Ca-substituted polar orthorhombic Hf₀.₇₅Zr₀.₂₅O₂ with Ca on 6.25% of cation sites and 3.12% of the O sites vacant to compensate it, zero stress, single Hf₂₃Zr₇Ca₂O₆₂ SQS, homogeneous polarization switching via the tetragonal phase by GGA-PBEsol (remark: not checked against measurements; the tetragonal structure is distorted) -> switching barrier 48.7 meV per formula unit, energy of the reversed state relative to the start, with the dopants left in place 36.1 meV per formula unit, spontaneous polarization (half the charge switched along c) 45.2 μC/cm²
Pca2₁ ZrO₂ with Ga on 3.12% and V on 3.12% of the cation sites, zero stress, one Zr₃₀GaVO₆₄ SQS supercell, best unconstrained minimum-energy path found for switching 32 f.u. by r2SCAN+rVV10 (remark: not checked against measurements) -> switching barrier 9.2 meV per formula unit
Y-substituted polar orthorhombic Hf₀.₂₅Zr₀.₇₅O₂ with Y on 12.5% of cation sites and 3.12% of the O sites vacant to compensate it, zero external stress, one special quasi-random Zr₂₁Hf₇Y₄O₆₂ cell, domain-wall-free switching with interchange of the spacer and polar layers by r2SCAN+rVV10 (remark: not checked against measurements; a more distorted form of the stress-free polar phase is lower) -> switching barrier 29.3 meV per formula unit, energy of the reversed state relative to the start, with the dopants left in place 23.3 meV per formula unit, spontaneous polarization (half the charge switched along c) 40.9 μC/cm²
wurtzite AlN with Ga on 16.7% of the cation sites and Lu on 16.7% of the cation sites, stress-free, one quasi-random Al32Ga8Lu8N48 cell, lowest unconstrained path found for polarization reversal in 48 formula units by GGA-PBEsol (remark: not checked against measurements) -> switching barrier 72.9 meV per formula unit
Pca2₁ Hf₀.₇₅Zr₀.₂₅O₂ with 6.25% Si on the cation sites, zero stress, single Hf₂₃Zr₇Si₂O₆₄ SQS, homogeneous polarization switching via the tetragonal phase by HSE06 on r2SCAN+rVV10 geometries (remark: not checked against measurements; the path passes a structure below both polar states; the tetragonal structure is distorted) -> switching barrier 14.2 meV per formula unit
wurtzite GaN with Sr on 4.17% of the cation sites and Si on 4.17% of the cation sites, stress-free, one quasi-random Ga44Sr2Si2N48 cell, uniform polarization reversal through the layered hexagonal structure by GGA-PBEsol (remark: not checked against measurements) -> switching barrier 458.5 meV per formula unit, energy of the reversed state relative to the start, with the dopants left in place 2.4 meV per formula unit, spontaneous polarization (half the charge switched along c) 132.1 μC/cm²
wurtzite GaN co-doped with Be (12.5% of cation sites) and Ti (12.5% of cation sites), fully relaxed, one Ga₃₆Be₆Ti₆N₄₈ SQS, uniform switching through the layered hexagonal (P6_3/mmc) structure by r²SCAN (remark: not checked against measurements) -> switching barrier 343.0 meV per formula unit, energy of the reversed state relative to the start, with the dopants left in place 0.9 meV per formula unit, spontaneous polarization (half the charge switched along c) 133.6 μC/cm²
Sc-substituted polar orthorhombic HfO₂ with Sc on 6.25% of cation sites and 1.56% of the O sites vacant to compensate it, (111) film, εxx = εyy = -1%, single SQS cell (Hf₃₀Sc₂O₆₃), lowest unconstrained switching pathway found, 32 f.u. switched by r2SCAN+rVV10 (remark: not checked against measurements) -> switching barrier 36.1 meV per formula unit
wurtzite AlN co-doped with Mg (8.33% of cation sites) and Hf (8.33% of cation sites), (0001) film, εxx = εyy = +2%, single SQS cell (Al₄₀Mg₄Hf₄N₄₈), lowest unconstrained switching pathway found, 48 f.u. switched by DFT-LDA (remark: not checked against measurements) -> switching barrier 70.4 meV per formula unit
Hf₀.₅Zr₀.₅O₂ in space group Pca2₁ (No. 29), biaxially strained (+3%) (101) film, single Hf₁₆Zr₁₆O₆₄ SQS, coherent polarization reversal by exchange of the polar and nonpolar spacer layers by r²SCAN (remark: not checked against measurements; probably an upper bound; another path to the same state is lower) -> switching barrier 1.7 meV per formula unit
polar Pca2₁ phase of ZrO₂ with 6.25 cat.% V and N on 3.12% of anion sites, zero stress, single Zr₃₀V₂O₆₂N₂ SQS, homogeneous polarization switching via the tetragonal phase by r²SCAN (remark: not checked against measurements) -> switching barrier 46.8 meV per formula unit, energy of the reversed state relative to the start, with the dopants left in place 13.0 meV per formula unit, spontaneous polarization (half the charge switched along c) 46.3 μC/cm²
Pca2₁ ZrO₂ with Ba on 3.12% and Ta on 6.25% of the cation sites, σ = 0, Zr₂₉Ta₂BaO₆₄ SQS (one configuration), homogeneous P reversal through Pbcm, O anions traversing the metal planes by HSE06 on r2SCAN+rVV10 geometries (remark: not checked against measurements) -> switching barrier 146.3 meV per formula unit